Simulation summary

Crystal; System; Method; Remark; Result
free-standing defect-free H-phase WSe2 monolayer with one Co adatom, at 6% biaxial tensile strain; relaxed adsorbed position, 81 atoms per periodic cell of the sheet; r2SCAN+rVV10; the spin state depends on the k-mesh; "highest filled level relative to the vacuum (on the atom's side) -4.45 eV; lowest empty level relative to the vacuum (on the atom's side) -4.34 eV"
amorphous HfSiO4; one He atom, at one cell's lowest site, centred 2.76 Å from the nearest atom of the undisturbed glass, closest contact He to O 2.76 Å; PBE0-D3(BJ) on r2SCAN+rVV10 geometries; "not checked against measurements; a learned potential made the glass"; solution energy (from the free gas, negative if bound) -0.03 eV
single Rh adatom on a pseudomorphic Rh overlayer one atomic layer thick on Cu(111); -; RPBE; "the same calculation in r2SCAN+rVV10 missed its lab check on metal adatoms; the added element's arrangement is assumed"; adsorption energy from the free atom (negative if bound) -3.587 eV
t-Hf0.5Zr0.5O2:Gd (P42/nmc) with 18.8% Gd on the cation sublattice and 4.69% charge-compensating V_O on the O sublattice; zero stress, one Hf13Zr13Gd6O61 special quasirandom structure (SQS); GGA-PBEsol; "not checked against measurements; the tetragonal cell is distorted, and is tetragonal only on average; nearer to cubic than to tetragonal"; mean optical permittivity 5.17
a-Al2O3 with an OH site density of 7.2 sites/nm²; "reaction CH3O3S* + H2 → MeSO3H + H* at a full inhibitor layer of methanesulfonic acid (bound by MeSO3H + OH* → CH3SO3* + H2O; 3.6 per nm²), lateral cell area 1.11 nm², under 10 Pa of gas"; transition-state theory on rev-vdW-DF2//r2SCAN+rVV10; "r2SCAN+rVV10 missed its lab check on layers' densities and losses; a lower path may exist; one patch of a glass that a learned potential made; the loss may only thin the layer; the reference surface relaxed to a lower form; the slab has a lower form"; "log10 of the net rate per site in s⁻¹, ignoring competing reactions (150 °C) -22.8; log10 of the net rate per site in s⁻¹, ignoring competing reactions (250 °C) -17.3; log10 of the net rate per site in s⁻¹, ignoring competing reactions (350 °C) -14.0; log10 of the net rate per site in s⁻¹, ignoring competing reactions (450 °C) -11.6"
CH on Co/Si-terminated CoSi(100) with 16.2 preadsorbed Si atoms per nm²; 1.17 nm² of surface per periodic cell; rev-vdW-DF2; "the surface itself rearranges; the layer rearranges into a lower form than its reference; the layer is metastable"; "shortest bond from adsorbate C to surface Si 1.89 Å; C-H bond length within the adsorbate 1.10 Å"
hydroxylated wurtzite ZnO(0001), with 5.6 bridging OH per nm²; "O atom (in C2H5O3Zn; bonded to C and O) of the adsorbed product of the step O-ZnEt* + O3 → O-Zn(OOOEt)* (earlier: ZnEt2 binds at O-H and loses Et as C2H6), coverage 0.92 per nm²"; PBEsol ΔSCF on r2SCAN+rVV10 geometries; "its lab check passed, but had no case like this; the slab has an unscreened polarization field; the slab's own field lowers the top's lines by roughly 0.2 eV against the substrate's; the product may have lower forms; less sure, as electrons probably drifted into a level that the hole pulls down"; "core-level O 1s binding energy (from the vacuum level of the adsorbate-free surface, calibrated to one measured line) 536.45 eV; core-level O 1s binding-energy shift (relative to the substrate's own line) 2.93 eV"
gaseous Mo(OAc)2⁻; sextet, anion of: bis(acetato)molybdenum; ωB97X-D3(BJ); a ground state's spin is unsure; "shortest Mo-O distance (center to ligand) 2.154 Å; longest Mo-O distance (center to ligand) 2.956 Å; smallest O-Mo-O angle 49 degrees; largest O-Mo-O angle 177 degrees"
w-Al0.67Sc0.33N with 18.8% Hf and 6.25% compensating vacancies on the cation sublattice; zero stress, one Al20Sc16Hf9N48 special quasirandom structure (SQS); r2SCAN+rVV10; -; "effective coordination number of Al 3.9; mean bond length of Al 1.931 Å; effective coordination number of Sc 4.5; mean bond length of Sc 2.124 Å; effective coordination number of Hf 4.6; mean bond length of Hf 2.089 Å"
gas-phase dissociative electron attachment e⁻ + tBuCl → tBu + Cl⁻; parent molecule: tert-butyl chloride; ωB97M-V//ωB97X-D3(BJ); not checked against measurements; thermochemical threshold energy at 0 K 0.02 eV
amorphous indium-zinc oxide (1:3 In:Zn); "O atom (bonded to 2 In and 2 Zn; 3.20 Å from the defect) at an O vacancy (charge 0; the missing O was bonded to 2 In and 2 Zn; nearest metals Zn at 1.5 Å, In at 1.9 Å, In at 2.4 Å, Zn at 2.6 Å and Zn at 3.0 Å)"; r²SCAN; "such values missed their lab check; a learned potential made the glass; it may ionize in a larger cell; includes a lasting rearrangement of the glass; the sign means little, as η is near 1"; "quadrupole coupling C_Q of ¹⁷O -2.95 MHz; field-gradient asymmetry η 0.94"
the reaction CH3CH2OH* + N(CH3)2* → HN(CH3)2* + CH3CH2O* on W(110); -; optB88-vdW//rev-vdW-DF2; not checked against measurements; reaction energy (each species adsorbed separately) -0.82 eV
gas-phase reaction WBr3 → WBr2 + Br; -; a collision-limit estimate on r2SCAN-D4//PBE0-D3(BJ) with Lindemann falloff; "not checked against measurements; a ground state's spin is unsure"; log10 of an upper bound on the rate constant in s⁻¹ (300 °C, in 100 Pa of N2) -20.0
bare Si(100), with buckled dimers (p(2×2)); reaction Hf(NEtMe)4 → Hf(NEtMe)3* + NEtMe* (dissociative adsorption), 1.18 nm² cell; RPBE//r2SCAN+rVV10; "not checked against measurements; other bonds change too"; reaction energy (from the separated reactants to the product) -0.68 eV
gaseous WO(OH)2; name: dihydroxooxotungsten; ωB97M-V without VV10//ωB97X-D3(BJ); not checked against measurements; mean static electronic polarizability 8.21 Å³
amorphous In-Ga-Zn-O (In:Ga:Zn = 5:1:6); "Ga atom (bonded to 5 O; 3.97 Å from the defect) at interstitial H (charge -1; as a hydroxyl; nearest metals Zn at 2.1 Å, In at 2.4 Å, Zn at 2.5 Å, Zn at 2.6 Å and Zn at 2.9 Å)"; r²SCAN; "such values missed their lab check; a learned potential made the glass; the structure isn't a minimum in HSE06; it may ionize in a larger cell; metals trap two of the electrons, and in HSE06 such forms are almost never as stable as charge +1; includes a lasting rearrangement of the glass"; "quadrupole coupling C_Q of ⁷¹Ga 10.0 MHz; field-gradient asymmetry η 0.25"
4-layer stack of BN in Ab Bc Ab Bc stacking; planes listed from the bottom, A/B/C for anions, doped via symmetric top and back gates, Fermi-Dirac smearing of 300 K, atomic coordinates frozen; LDA; "not checked against measurements; rough if the carriers fill a light pocket"; "Fermi level minus the valence band maximum with 3×10¹³ holes per cm² -1 meV; Fermi level minus the valence band maximum with 1×10¹³ holes per cm² 33 meV; Fermi level minus the valence band maximum with 0.3×10¹³ holes per cm² 63 meV"
CN overlayer on RhAl(110) with both Al and Rh exposed; 1.01 nm² of surface per periodic cell; optB88-vdW//rev-vdW-DF2; "not checked against measurements; the surface itself rearranges; lies above a mixture of thinner and denser layers in rev-vdW-DF2; may be far too high, as forms that rebuild the surface were set aside"; mean formation energy per adsorbate (9.9 per nm², against CH4(g), NH3(g) and H2(g)) 2.84 eV
tetragonal (P42/nmc) ZrO2 with La on 6.25% of the cation sites and compensating vacancies on 1.56% of the O sites; stress-free, one quasi-random Zr30La2O63 cell; LDA; the same calculation in r2SCAN+rVV10 missed its lab check; energy relative to the polar Pca21 phase -16.0 meV per formula unit
the Si adatom on Si-terminated ThSi2-type LaSi2(101); ideal cut; r²SCAN; "not checked against measurements; its lowest form is Si vacancy plus 2 × Si adatom; another, rearranged cut of this plane is lower; this ideal face wouldn't be stable in equilibrium"; effective formation energy (against the bulk, stoichiometric crystal at 300 °C) -1.08 eV
SiC (4H polytype, (0001) surface, one H bound to each top Si); reaction Si-H* + MoO2Cl2 → Si-(MoO2Cl2·H)*, cell footprint 0.98 nm²; HSE06-D3(BJ)//r2SCAN+rVV10; "r2SCAN+rVV10 missed its lab check on barriers; on the hexagonally stacked one of this polytype's two terraces"; "activation barrier (from the adsorbed state) 1.04 eV; transition-state energy (relative to the separated reactants) 0.54 eV"
the gas-phase dissociative ionization e⁻ + CH2F2 → CHF2 + H⁺ + 2 e⁻; -; r2SCAN-D4//ωB97X-D3(BJ); -; thermochemical threshold energy at 0 K 17.66 eV
anatase TiO2 with 2 Al for Ti and 2 F for O in 8 formula units; lowest arrangement found, stress-free, space group P2221, the ideal anatase cell's axes a ≤ b; LDA; not checked against measurements; "lattice constant a 3.705 Å; lattice constant b 3.705 Å; lattice constant c 9.472 Å; volume per formula unit 32.51 Å³; largest deviation of a cell angle from 90° 0.1 degrees"
amorphous SiN:H network in which H makes up 20% of the atoms (Si44N62H26 cell); reaction Si-N + NH3 → Si-NH2 + H-N of one molecule with one Si-N bond, at one 1.79 Å bond picked for a low transition state and for a low product, with the attacked Si bonded to 1 H and 3 N, and the leaving N to 1 H and 2 Si at angles of 109° and 136° to the bond; r2SCAN on r2SCAN+rVV10 geometries; "barely checked against measurements; the glass is a bond-switching model; probably about 0.2 eV too low, to judge by coupled cluster on molecules; includes a lasting rearrangement of the glass"; transition-state energy (relative to the free gas and the empty glass) 0.43 eV